Relaxed structures from a DFT study of Ir(CH2CHCH2)3 adsorbed on Ir(111) precovered with 1.9 CH2CHCH2 per nm²

They can include metastable forms and reference structures, such as a clean host or a free molecule. Learned potentials proposed many of the starting structures, and made any amorphous part.

A slab (C18H30Ir151), relaxed in rev-vdW-DF2 with the first 100 atoms held:
199
Lattice="13.643 0 0 -6.8215 11.8152 0 0 0 32.5" pbc="T T F"
Ir 1.364 0.788 6
Ir 4.093 0.788 6
Ir 6.821 0.788 6
Ir 9.55 0.788 6
Ir 12.279 0.788 6
Ir 0 3.151 6
Ir 2.729 3.151 6
Ir 5.457 3.151 6
Ir 8.186 3.151 6
Ir 10.914 3.151 6
Ir -1.364 5.514 6
Ir 1.364 5.514 6
Ir 4.093 5.514 6
Ir 6.822 5.514 6
Ir 9.55 5.514 6
Ir -2.729 7.877 6
Ir 0 7.877 6
Ir 2.729 7.877 6
Ir 5.457 7.877 6
Ir 8.186 7.877 6
Ir -4.093 10.24 6
Ir -1.364 10.24 6
Ir 1.364 10.24 6
Ir 4.093 10.24 6
Ir 6.822 10.24 6
Ir 0 0 8.228
Ir 2.729 0 8.228
Ir 5.457 0 8.228
Ir 8.186 0 8.228
Ir 10.914 0 8.228
Ir -1.364 2.363 8.228
Ir 1.364 2.363 8.228
Ir 4.093 2.363 8.228
Ir 6.822 2.363 8.228
Ir 9.55 2.363 8.228
Ir -2.729 4.726 8.228
Ir 0 4.726 8.228
Ir 2.729 4.726 8.228
Ir 5.457 4.726 8.228
Ir 8.186 4.726 8.228
Ir -4.093 7.089 8.228
Ir -1.364 7.089 8.228
Ir 1.364 7.089 8.228
Ir 4.093 7.089 8.228
Ir 6.821 7.089 8.228
Ir -5.457 9.452 8.228
Ir -2.729 9.452 8.228
Ir 0 9.452 8.228
Ir 2.729 9.452 8.228
Ir 5.457 9.452 8.228
Ir 0 1.575 10.456
Ir 2.729 1.575 10.456
Ir 5.457 1.575 10.456
Ir 8.186 1.575 10.456
Ir 10.914 1.575 10.456
Ir -1.364 3.938 10.456
Ir 1.364 3.938 10.456
Ir 4.093 3.938 10.456
Ir 6.822 3.938 10.456
Ir 9.55 3.938 10.456
Ir -2.729 6.301 10.456
Ir 0 6.301 10.456
Ir 2.729 6.301 10.456
Ir 5.457 6.301 10.456
Ir 8.186 6.301 10.456
Ir -4.093 8.665 10.456
Ir -1.364 8.665 10.456
Ir 1.364 8.665 10.456
Ir 4.093 8.665 10.456
Ir 6.821 8.665 10.456
Ir -5.457 11.027 10.456
Ir -2.729 11.027 10.456
Ir 0 11.027 10.456
Ir 2.729 11.027 10.456
Ir 5.457 11.027 10.456
Ir 1.364 0.788 12.684
Ir 4.093 0.788 12.684
Ir 6.821 0.788 12.684
Ir 9.55 0.788 12.684
Ir 12.279 0.788 12.684
Ir 0 3.151 12.684
Ir 2.729 3.151 12.684
Ir 5.457 3.151 12.684
Ir 8.186 3.151 12.684
Ir 10.914 3.151 12.684
Ir -1.364 5.514 12.684
Ir 1.364 5.514 12.684
Ir 4.093 5.514 12.684
Ir 6.822 5.514 12.684
Ir 9.55 5.514 12.684
Ir -2.729 7.877 12.684
Ir 0 7.877 12.684
Ir 2.729 7.877 12.684
Ir 5.457 7.877 12.684
Ir 8.186 7.877 12.684
Ir -4.093 10.24 12.684
Ir -1.364 10.24 12.684
Ir 1.364 10.24 12.684
Ir 4.093 10.24 12.684
Ir 6.822 10.24 12.684
Ir 5.453 0.019 14.923
Ir 8.183 0.001 14.886
Ir -1.365 2.372 14.903
Ir 1.363 2.359 14.886
Ir 4.101 2.355 14.905
Ir 6.81 2.364 14.921
Ir 9.552 2.363 14.885
Ir -2.72 4.736 14.921
Ir -0.009 4.726 14.9
Ir 2.73 4.73 14.907
Ir 5.466 4.715 14.896
Ir 8.185 4.722 14.906
Ir -4.072 7.074 14.925
Ir -1.369 7.085 14.902
Ir 1.372 7.097 14.933
Ir 4.086 7.085 14.902
Ir 6.825 7.094 14.896
Ir 2.724 9.447 14.904
Ir -5.457 9.463 14.904
Ir -2.73 9.452 14.891
Ir 0.003 9.452 14.899
Ir 5.452 9.458 14.925
Ir -4.106 11.804 14.919
Ir 4.106 11.808 14.908
Ir 6.822 11.804 14.923
Ir 4.067 3.944 17.05
Ir 0.008 1.615 17.06
Ir 2.716 1.585 17.062
Ir 8.221 1.554 17.063
Ir 10.908 1.58 17.065
Ir 1.364 3.927 17.067
Ir 9.529 3.907 17.057
Ir 0.006 6.317 17.053
Ir 5.479 6.3 17.062
Ir 8.171 6.3 17.069
Ir 6.833 8.619 17.059
Ir -4.081 8.677 17.069
Ir -1.367 8.683 17.067
Ir 4.1 8.662 17.092
Ir -2.727 11.005 17.069
Ir 0.011 11.026 17.066
Ir 2.728 11.045 17.066
Ir -1.37 3.922 17.187
Ir 6.839 3.944 17.183
Ir 2.732 6.279 17.151
Ir 1.358 8.695 17.184
Ir 5.443 11.05 17.178
Ir 5.451 1.56 17.286
Ir -2.74 6.317 17.289
Ir -5.442 11.036 17.289
H 3.787 8.39 19.204
C 5.487 2.673 19.299
C 6.623 3.61 19.277
C -1.544 4.283 19.279
C -1.807 5.732 19.302
C 2.744 6.439 19.322
C 1.626 8.694 19.312
C 7.21 10.526 19.299
C 5.835 11.051 19.274
C 5.598 1.258 19.424
C -3.095 6.327 19.425
C -5.258 11.321 19.427
H 4.495 3.114 19.474
H -0.938 6.381 19.484
H 7.318 9.446 19.47
H 3.608 5.806 19.592
C 2.843 7.894 19.604
H 1.717 9.742 19.633
H 12.57 0.263 19.654
H 1.452 0.56 19.7
H 6.569 0.834 19.698
H 7.555 3.176 19.667
H 11.27 3.68 19.674
H -0.588 4.007 19.744
H 9.702 5.686 19.691
H 1.799 5.987 19.652
H 0.711 8.256 19.738
H 4.736 0.696 19.791
H 6.4 4.575 19.752
H -3.167 7.354 19.792
H 5.1 10.389 19.752
H -4.346 10.844 19.797
H 5.86 6.932 20.029
C 5.568 7.467 20.94
H 5.844 8.527 20.95
H 0.747 6.978 21.526
Ir 3.51 7.331 21.593
H 1.539 9.325 22.009
C 5.474 6.777 22.192
H 5.671 5.706 22.29
C 1.502 7.172 22.29
H 2.108 5.092 22.515
C 1.957 8.49 22.575
C 2.284 6.113 22.867
C 4.882 7.539 23.248
H 5.117 8.605 23.335
H 2.327 8.741 23.572
H 2.598 6.184 23.911
H 4.657 7.044 24.196

A slab (C18H30Ir151), relaxed in rev-vdW-DF2 with the first 100 atoms held:
199
Lattice="13.643 0 0 -6.8215 11.8152 0 0 0 32.5" pbc="T T F"
Ir 1.364 0.788 6
Ir 4.093 0.788 6
Ir 6.821 0.788 6
Ir 9.55 0.788 6
Ir 12.279 0.788 6
Ir 0 3.151 6
Ir 2.729 3.151 6
Ir 5.457 3.151 6
Ir 8.186 3.151 6
Ir 10.914 3.151 6
Ir -1.364 5.514 6
Ir 1.364 5.514 6
Ir 4.093 5.514 6
Ir 6.822 5.514 6
Ir 9.55 5.514 6
Ir -2.729 7.877 6
Ir 0 7.877 6
Ir 2.729 7.877 6
Ir 5.457 7.877 6
Ir 8.186 7.877 6
Ir -4.093 10.24 6
Ir -1.364 10.24 6
Ir 1.364 10.24 6
Ir 4.093 10.24 6
Ir 6.822 10.24 6
Ir 0 0 8.228
Ir 2.729 0 8.228
Ir 5.457 0 8.228
Ir 8.186 0 8.228
Ir 10.914 0 8.228
Ir -1.364 2.363 8.228
Ir 1.364 2.363 8.228
Ir 4.093 2.363 8.228
Ir 6.822 2.363 8.228
Ir 9.55 2.363 8.228
Ir -2.729 4.726 8.228
Ir 0 4.726 8.228
Ir 2.729 4.726 8.228
Ir 5.457 4.726 8.228
Ir 8.186 4.726 8.228
Ir -4.093 7.089 8.228
Ir -1.364 7.089 8.228
Ir 1.364 7.089 8.228
Ir 4.093 7.089 8.228
Ir 6.821 7.089 8.228
Ir -5.457 9.452 8.228
Ir -2.729 9.452 8.228
Ir 0 9.452 8.228
Ir 2.729 9.452 8.228
Ir 5.457 9.452 8.228
Ir 0 1.575 10.456
Ir 2.729 1.575 10.456
Ir 5.457 1.575 10.456
Ir 8.186 1.575 10.456
Ir 10.914 1.575 10.456
Ir -1.364 3.938 10.456
Ir 1.364 3.938 10.456
Ir 4.093 3.938 10.456
Ir 6.822 3.938 10.456
Ir 9.55 3.938 10.456
Ir -2.729 6.301 10.456
Ir 0 6.301 10.456
Ir 2.729 6.301 10.456
Ir 5.457 6.301 10.456
Ir 8.186 6.301 10.456
Ir -4.093 8.665 10.456
Ir -1.364 8.665 10.456
Ir 1.364 8.665 10.456
Ir 4.093 8.665 10.456
Ir 6.821 8.665 10.456
Ir -5.457 11.027 10.456
Ir -2.729 11.027 10.456
Ir 0 11.027 10.456
Ir 2.729 11.027 10.456
Ir 5.457 11.027 10.456
Ir 1.364 0.788 12.684
Ir 4.093 0.788 12.684
Ir 6.821 0.788 12.684
Ir 9.55 0.788 12.684
Ir 12.279 0.788 12.684
Ir 0 3.151 12.684
Ir 2.729 3.151 12.684
Ir 5.457 3.151 12.684
Ir 8.186 3.151 12.684
Ir 10.914 3.151 12.684
Ir -1.364 5.514 12.684
Ir 1.364 5.514 12.684
Ir 4.093 5.514 12.684
Ir 6.822 5.514 12.684
Ir 9.55 5.514 12.684
Ir -2.729 7.877 12.684
Ir 0 7.877 12.684
Ir 2.729 7.877 12.684
Ir 5.457 7.877 12.684
Ir 8.186 7.877 12.684
Ir -4.093 10.24 12.684
Ir -1.364 10.24 12.684
Ir 1.364 10.24 12.684
Ir 4.093 10.24 12.684
Ir 6.822 10.24 12.684
Ir 5.452 0.02 14.934
Ir 10.904 0 14.92
Ir 1.364 2.378 14.918
Ir 4.102 2.35 14.904
Ir 6.813 2.362 14.924
Ir 9.558 2.352 14.899
Ir 12.273 2.351 14.907
Ir 0.002 4.732 14.902
Ir 2.73 4.734 14.911
Ir 5.467 4.715 14.896
Ir 8.18 4.716 14.911
Ir 10.914 4.724 14.889
Ir -4.092 7.11 14.923
Ir -1.368 7.086 14.895
Ir 1.368 7.074 14.931
Ir 4.088 7.083 14.9
Ir 6.827 7.086 14.884
Ir -2.737 9.444 14.905
Ir 0.006 9.447 14.892
Ir -5.445 9.451 14.921
Ir 2.727 9.466 14.921
Ir 5.453 9.455 14.889
Ir -6.812 11.812 14.904
Ir -4.097 11.803 14.898
Ir 1.372 11.808 14.9
Ir 8.188 1.566 17.041
Ir 4.08 3.936 17.042
Ir 0.003 1.562 17.07
Ir 2.716 1.56 17.067
Ir -1.389 3.927 17.069
Ir 1.356 3.923 17.104
Ir 9.562 3.943 17.065
Ir -2.723 6.279 17.063
Ir 5.465 6.306 17.065
Ir 8.175 6.293 17.072
Ir 4.108 8.65 17.067
Ir 6.788 8.633 17.062
Ir -1.348 8.65 17.064
Ir 1.343 8.67 17.076
Ir -2.707 11.023 17.058
Ir 0.003 10.996 17.065
Ir 5.481 10.999 17.055
Ir 10.933 1.575 17.184
Ir 6.849 3.943 17.178
Ir -0.027 6.297 17.171
Ir 2.755 6.295 17.17
Ir -5.478 11.026 17.179
Ir 5.444 1.558 17.299
Ir -4.088 8.64 17.286
Ir 2.725 11.003 17.306
H 1.356 4.234 19.005
C 9.608 0.284 19.31
C 10.741 1.225 19.278
C 5.485 2.719 19.289
C 6.648 3.619 19.275
C 0.114 6.04 19.293
C 2.618 6.036 19.291
C -4.114 9.757 19.293
C -5.249 10.695 19.273
C 5.521 1.3 19.438
H 4.511 3.209 19.436
C -4.225 8.342 19.423
C 2.895 10.684 19.437
H 8.623 0.73 19.502
H -3.121 10.196 19.467
C 1.365 5.268 19.564
H -0.804 5.532 19.624
H 3.537 5.53 19.623
H 11.678 0.79 19.655
H 7.568 3.165 19.666
H 6.451 4.592 19.745
H 0.167 7.048 19.734
H 2.571 7.04 19.741
H 8.447 7.92 19.702
H 3.867 10.256 19.699
H 7.463 10.262 19.666
H -5.025 11.66 19.746
H 4.622 0.797 19.804
H 6.456 0.831 19.76
H 10.521 2.188 19.759
H 2.342 2.507 19.792
H -3.361 7.779 19.785
H 2.033 10.125 19.811
H -0.142 2.669 19.947
C 1.849 2.514 20.774
C 0.439 2.592 20.876
Ir 1.367 4.441 21.548
H -0.088 2.172 21.736
C 2.559 2.752 22.004
H 3.637 2.939 21.951
H 1.852 7.183 22.164
H 0.086 6.675 22.291
C 1.138 6.398 22.422
H 2.232 2.245 22.917
C 1.479 5.441 23.433
H -0.475 4.456 23.51
C 0.606 4.338 23.625
H 2.47 5.443 23.894
H 0.916 3.531 24.293

A slab (C18H30Ir151), relaxed in rev-vdW-DF2 with the first 100 atoms held:
199
Lattice="13.643 0 0 -6.8215 11.8152 0 0 0 32.5" pbc="T T F"
Ir 1.364 0.788 6
Ir 4.093 0.788 6
Ir 6.821 0.788 6
Ir 9.55 0.788 6
Ir 12.279 0.788 6
Ir 0 3.151 6
Ir 2.729 3.151 6
Ir 5.457 3.151 6
Ir 8.186 3.151 6
Ir 10.914 3.151 6
Ir -1.364 5.514 6
Ir 1.364 5.514 6
Ir 4.093 5.514 6
Ir 6.822 5.514 6
Ir 9.55 5.514 6
Ir -2.729 7.877 6
Ir 0 7.877 6
Ir 2.729 7.877 6
Ir 5.457 7.877 6
Ir 8.186 7.877 6
Ir -4.093 10.24 6
Ir -1.364 10.24 6
Ir 1.364 10.24 6
Ir 4.093 10.24 6
Ir 6.822 10.24 6
Ir 0 0 8.228
Ir 2.729 0 8.228
Ir 5.457 0 8.228
Ir 8.186 0 8.228
Ir 10.914 0 8.228
Ir -1.364 2.363 8.228
Ir 1.364 2.363 8.228
Ir 4.093 2.363 8.228
Ir 6.822 2.363 8.228
Ir 9.55 2.363 8.228
Ir -2.729 4.726 8.228
Ir 0 4.726 8.228
Ir 2.729 4.726 8.228
Ir 5.457 4.726 8.228
Ir 8.186 4.726 8.228
Ir -4.093 7.089 8.228
Ir -1.364 7.089 8.228
Ir 1.364 7.089 8.228
Ir 4.093 7.089 8.228
Ir 6.821 7.089 8.228
Ir -5.457 9.452 8.228
Ir -2.729 9.452 8.228
Ir 0 9.452 8.228
Ir 2.729 9.452 8.228
Ir 5.457 9.452 8.228
Ir 0 1.575 10.456
Ir 2.729 1.575 10.456
Ir 5.457 1.575 10.456
Ir 8.186 1.575 10.456
Ir 10.914 1.575 10.456
Ir -1.364 3.938 10.456
Ir 1.364 3.938 10.456
Ir 4.093 3.938 10.456
Ir 6.822 3.938 10.456
Ir 9.55 3.938 10.456
Ir -2.729 6.301 10.456
Ir 0 6.301 10.456
Ir 2.729 6.301 10.456
Ir 5.457 6.301 10.456
Ir 8.186 6.301 10.456
Ir -4.093 8.665 10.456
Ir -1.364 8.665 10.456
Ir 1.364 8.665 10.456
Ir 4.093 8.665 10.456
Ir 6.821 8.665 10.456
Ir -5.457 11.027 10.456
Ir -2.729 11.027 10.456
Ir 0 11.027 10.456
Ir 2.729 11.027 10.456
Ir 5.457 11.027 10.456
Ir 1.364 0.788 12.684
Ir 4.093 0.788 12.684
Ir 6.821 0.788 12.684
Ir 9.55 0.788 12.684
Ir 12.279 0.788 12.684
Ir 0 3.151 12.684
Ir 2.729 3.151 12.684
Ir 5.457 3.151 12.684
Ir 8.186 3.151 12.684
Ir 10.914 3.151 12.684
Ir -1.364 5.514 12.684
Ir 1.364 5.514 12.684
Ir 4.093 5.514 12.684
Ir 6.822 5.514 12.684
Ir 9.55 5.514 12.684
Ir -2.729 7.877 12.684
Ir 0 7.877 12.684
Ir 2.729 7.877 12.684
Ir 5.457 7.877 12.684
Ir 8.186 7.877 12.684
Ir -4.093 10.24 12.684
Ir -1.364 10.24 12.684
Ir 1.364 10.24 12.684
Ir 4.093 10.24 12.684
Ir 6.822 10.24 12.684
Ir 2.718 0.004 14.923
Ir -1.358 2.361 14.904
Ir 1.375 2.354 14.91
Ir 4.08 2.361 14.913
Ir 6.821 2.362 14.89
Ir 9.552 2.37 14.901
Ir -2.73 4.74 14.903
Ir 0.004 4.726 14.89
Ir 2.729 4.746 14.928
Ir 5.457 4.728 14.889
Ir 8.188 4.738 14.905
Ir -1.371 7.085 14.906
Ir 1.372 7.092 14.928
Ir 4.084 7.083 14.906
Ir 6.845 7.081 14.93
Ir 9.547 7.08 14.926
Ir 0.01 9.442 14.913
Ir 2.721 9.438 14.906
Ir 5.457 9.444 14.904
Ir -5.455 9.468 14.924
Ir -2.731 9.452 14.888
Ir -6.809 11.807 14.905
Ir -1.366 11.813 14.888
Ir 1.365 11.807 14.887
Ir 4.093 11.812 14.893
Ir -0.046 1.589 17.064
Ir 5.467 1.571 17.068
Ir 8.184 1.564 17.078
Ir 10.904 1.569 17.082
Ir -1.36 3.927 17.077
Ir 1.344 3.935 17.07
Ir 4.111 3.934 17.076
Ir 6.804 3.923 17.068
Ir 9.54 3.889 17.06
Ir -0.031 6.268 17.065
Ir 5.451 6.281 17.069
Ir -4.074 8.694 17.063
Ir -1.37 8.669 17.069
Ir 4.127 8.681 17.064
Ir 6.804 8.666 17.072
Ir -2.693 11.01 17.064
Ir 0.005 11.039 17.076
Ir 2.727 11.041 17.077
Ir 5.435 11.02 17.075
Ir 2.755 1.583 17.173
Ir -2.714 6.316 17.182
Ir 1.341 8.674 17.173
Ir 2.728 6.28 17.276
Ir 8.163 6.296 17.268
Ir -5.466 11.014 17.271
C 1.41 0.39 19.296
C 2.561 1.298 19.279
C 9.199 5.735 19.291
C -3.083 6.282 19.281
C 2.678 7.474 19.3
C 1.528 8.381 19.279
H 0.424 0.854 19.45
C 2.606 6.055 19.425
C 8.007 6.505 19.419
C -5.335 10.788 19.422
H 9.11 4.65 19.45
H 3.663 7.941 19.454
H 6.246 0.107 19.569
H 3.486 0.861 19.677
H 2.348 2.277 19.728
H 7.311 2.447 19.669
H -2.341 5.615 19.738
H 1.647 5.615 19.717
H -3.012 7.305 19.676
H 8.101 7.553 19.718
H 0.6 7.935 19.663
H 1.727 9.359 19.735
H -4.374 10.352 19.714
H 3.486 5.522 19.794
H 7.107 6.001 19.783
H 7.428 10.257 19.796
H 4.938 3.067 19.971
C 6.999 2.93 20.606
C -0.568 11.689 20.641
H 8.402 0.267 20.831
C 5.623 3.254 20.806
H -1.333 10.972 20.955
C 0.669 11.757 21.346
H 5.349 4.095 21.45
H 8.918 2.61 21.569
C 7.903 2.995 21.709
Ir 6.283 1.544 22.066
H 3.561 1.644 22.353
H 7.816 3.8 22.441
H -2.837 11.707 22.734
C 4.27 0.945 22.8
C 0.629 11.621 22.769
H -0.057 10.889 23.207
H 1.548 11.783 23.337
H 4.997 3.507 23.526
C 5.099 1.357 23.877
C 5.628 2.678 23.857
H 5.486 0.621 24.584
H 6.382 2.943 24.601

A slab (C18H30Ir151), relaxed in rev-vdW-DF2 with the first 100 atoms held:
199
Lattice="13.643 0 0 -6.8215 11.8152 0 0 0 32.5" pbc="T T F"
Ir 1.364 0.788 6
Ir 4.093 0.788 6
Ir 6.821 0.788 6
Ir 9.55 0.788 6
Ir 12.279 0.788 6
Ir 0 3.151 6
Ir 2.729 3.151 6
Ir 5.457 3.151 6
Ir 8.186 3.151 6
Ir 10.914 3.151 6
Ir -1.364 5.514 6
Ir 1.364 5.514 6
Ir 4.093 5.514 6
Ir 6.822 5.514 6
Ir 9.55 5.514 6
Ir -2.729 7.877 6
Ir 0 7.877 6
Ir 2.729 7.877 6
Ir 5.457 7.877 6
Ir 8.186 7.877 6
Ir -4.093 10.24 6
Ir -1.364 10.24 6
Ir 1.364 10.24 6
Ir 4.093 10.24 6
Ir 6.822 10.24 6
Ir 0 0 8.228
Ir 2.729 0 8.228
Ir 5.457 0 8.228
Ir 8.186 0 8.228
Ir 10.914 0 8.228
Ir -1.364 2.363 8.228
Ir 1.364 2.363 8.228
Ir 4.093 2.363 8.228
Ir 6.822 2.363 8.228
Ir 9.55 2.363 8.228
Ir -2.729 4.726 8.228
Ir 0 4.726 8.228
Ir 2.729 4.726 8.228
Ir 5.457 4.726 8.228
Ir 8.186 4.726 8.228
Ir -4.093 7.089 8.228
Ir -1.364 7.089 8.228
Ir 1.364 7.089 8.228
Ir 4.093 7.089 8.228
Ir 6.821 7.089 8.228
Ir -5.457 9.452 8.228
Ir -2.729 9.452 8.228
Ir 0 9.452 8.228
Ir 2.729 9.452 8.228
Ir 5.457 9.452 8.228
Ir 0 1.575 10.456
Ir 2.729 1.575 10.456
Ir 5.457 1.575 10.456
Ir 8.186 1.575 10.456
Ir 10.914 1.575 10.456
Ir -1.364 3.938 10.456
Ir 1.364 3.938 10.456
Ir 4.093 3.938 10.456
Ir 6.822 3.938 10.456
Ir 9.55 3.938 10.456
Ir -2.729 6.301 10.456
Ir 0 6.301 10.456
Ir 2.729 6.301 10.456
Ir 5.457 6.301 10.456
Ir 8.186 6.301 10.456
Ir -4.093 8.665 10.456
Ir -1.364 8.665 10.456
Ir 1.364 8.665 10.456
Ir 4.093 8.665 10.456
Ir 6.821 8.665 10.456
Ir -5.457 11.027 10.456
Ir -2.729 11.027 10.456
Ir 0 11.027 10.456
Ir 2.729 11.027 10.456
Ir 5.457 11.027 10.456
Ir 1.364 0.788 12.684
Ir 4.093 0.788 12.684
Ir 6.821 0.788 12.684
Ir 9.55 0.788 12.684
Ir 12.279 0.788 12.684
Ir 0 3.151 12.684
Ir 2.729 3.151 12.684
Ir 5.457 3.151 12.684
Ir 8.186 3.151 12.684
Ir 10.914 3.151 12.684
Ir -1.364 5.514 12.684
Ir 1.364 5.514 12.684
Ir 4.093 5.514 12.684
Ir 6.822 5.514 12.684
Ir 9.55 5.514 12.684
Ir -2.729 7.877 12.684
Ir 0 7.877 12.684
Ir 2.729 7.877 12.684
Ir 5.457 7.877 12.684
Ir 8.186 7.877 12.684
Ir -4.093 10.24 12.684
Ir -1.364 10.24 12.684
Ir 1.364 10.24 12.684
Ir 4.093 10.24 12.684
Ir 6.822 10.24 12.684
Ir 2.733 0.003 14.884
Ir 5.458 0.009 14.902
Ir 8.184 0.012 14.895
Ir 13.634 0.002 14.912
Ir 1.348 2.348 14.925
Ir -1.355 2.354 14.917
Ir 4.11 2.355 14.93
Ir 6.815 2.353 14.92
Ir 9.541 2.36 14.903
Ir -2.727 4.744 14.919
Ir 0.001 4.723 14.883
Ir 2.73 4.732 14.909
Ir 5.456 4.736 14.901
Ir 8.191 4.728 14.882
Ir -4.08 7.094 14.917
Ir -1.373 7.081 14.905
Ir 1.374 7.094 14.934
Ir 4.086 7.076 14.925
Ir 6.814 7.087 14.894
Ir -2.732 9.442 14.9
Ir 2.723 9.447 14.901
Ir -5.449 9.453 14.907
Ir 0.003 9.452 14.913
Ir 5.459 9.457 14.901
Ir 4.105 11.813 14.898
Ir 8.16 6.284 17.049
Ir 4.111 8.673 17.046
Ir 6.833 8.665 17.047
Ir 2.726 1.563 17.073
Ir 10.887 1.582 17.053
Ir -1.354 3.944 17.068
Ir 1.362 3.946 17.063
Ir 4.095 3.941 17.062
Ir 9.54 3.932 17.06
Ir 6.829 3.972 17.057
Ir -0.015 6.271 17.071
Ir -1.338 8.671 17.05
Ir -5.418 11.02 17.058
Ir -2.744 11.031 17.068
Ir -0.011 11.001 17.051
Ir 2.73 11.046 17.057
Ir 8.202 1.592 17.184
Ir 2.726 6.286 17.211
Ir 5.462 6.312 17.22
Ir -4.107 8.67 17.184
Ir 1.376 8.689 17.169
Ir 5.438 11.013 17.157
Ir 0 1.58 17.317
Ir 5.435 1.581 17.298
Ir -2.731 6.287 17.318
C 1.566 8.573 19.226
C -0.117 0.417 19.32
C 6.445 1.015 19.293
C 7.821 1.535 19.276
H 1.463 4.078 19.335
C 5.534 6.353 19.337
C -2.802 7.331 19.323
H 1.117 7.439 19.294
C -3.886 8.335 19.276
H 3.819 8.793 19.265
C 5.617 11.248 19.266
C -0.306 1.821 19.446
C 5.277 1.819 19.439
C -3.017 5.926 19.431
H -0.487 11.747 19.449
H 0.888 0.024 19.519
H 4.219 4.63 19.537
H 6.487 5.85 19.6
H -1.798 7.714 19.551
H 8.55 0.852 19.733
H 12.331 2.19 19.672
H 7.91 2.552 19.683
H 5.415 2.861 19.741
H 9.614 5.572 19.651
H 5.608 7.391 19.703
H 8.803 7.96 19.673
H -3.608 9.29 19.743
H 5.893 10.278 19.703
H 4.664 11.617 19.67
H 4.359 1.351 19.806
H -2.226 5.286 19.828
H 0.813 9.112 19.83
H 0.5 2.407 19.885
C 2.909 8.592 19.86
C 4.421 5.609 19.993
H -0.172 5.675 20.237
C 1.671 4.53 20.315
Ir 2.452 6.573 20.297
C 0.699 5.418 20.85
H 2.301 3.925 20.974
C 2.957 8.493 21.266
C 4.088 5.736 21.378
H 3.925 8.522 21.77
H 2.107 8.819 21.871
H 3.808 4.847 21.952
C 1.02 6.174 22.005
H 4.615 6.487 21.975
H 0.347 6.976 22.314
H 1.638 5.744 22.794
